[r2SCAN] Al [Fm-3m, No. 225], defect pair of interstitial nitrogen and off-center fluorine substituting for aluminum, 108-site supercell, 3.16 Å apart, sharing no host neighbours, F beside 3 Al, N beside 3 Al: change in the relaxation volume on pairing = -2.0 Å³, largest displacement of a host atom = 0.15 Å, Bader charge of F = -1.04 e, shortest F-Al distance = 1.94 Å, displacement of F off the lattice site = 1.53 Å, Bader charge of N = -2.25 e
[r2SCAN] Ir [Fm-3m, No. 225], complex formed by two interstitial nitrogen atoms, 108-site supercell, 2.71 Å apart, sharing 1 host neighbour, each N beside 4 Ir: change in the relaxation volume on pairing = 0.2 Å³, largest displacement of a host atom = 0.35 Å, Bader charge of N = -0.85 e, shortest N-Ir distance = 1.90 Å
[r2SCAN] Cu [Fm-3m, No. 225], C_i–P_Cu defect pair, 108-site supercell, 3.37 Å apart, sharing 3 host neighbours, C beside 6 Cu: change in the relaxation volume on pairing = 0.8 Å³, largest displacement of a host atom = 0.15 Å, Bader charge of C = -0.95 e, shortest C-Cu distance = 1.89 Å, Bader charge of P = -0.54 e, shortest P-Cu distance = 2.40 Å